Computed values

Task: estimate the RPBE result for alpha-Ti (pressure: 12 GPa).
Answer: resistivity times mean free path, ρλ (along c) 9.443 10⁻¹⁶ Ω m²

Q: What does GGA-PBEsol give for the Pd-Ag-Sn compound Pd2AgSn [P-6m2]?
A: The resistivity times mean free path, ρλ (along c) is 15.85 10⁻¹⁶ Ω m².

Task: estimate the r²SCAN result for MoSiAs [P4/nmm].
Answer: resistivity times mean free path, ρλ (along c) 15.02 10⁻¹⁶ Ω m²

Task: estimate the r²SCAN result for the titanium niobium boride TiNbB [P3m1] (in the unit cell of TiNbC).
Answer: resistivity times mean free path, ρλ (along c) 32.27 10⁻¹⁶ Ω m²

Q: What does GGA-PBEsol give for the rubidium nitride RbN2 [I4/mmm]?
A: The resistivity times mean free path, ρλ (along c) is 10.78 10⁻¹⁶ Ω m².

Task: estimate the r²SCAN result for rutile IrO2 (pressure: 6 GPa).
Answer: resistivity times mean free path, ρλ (along c) 15.81 10⁻¹⁶ Ω m²

Task: estimate the GGA-PBEsol result for the titanium zirconium nitride TiZr2N3 [P-3m1].
Answer: resistivity times mean free path, ρλ (along c) 7.187 10⁻¹⁶ Ω m²

Q: What does r2SCAN+D3(BJ) give for Al3N2P [P3m1]?
A: The resistivity times mean free path, ρλ (along c) is 77.28 10⁻¹⁶ Ω m².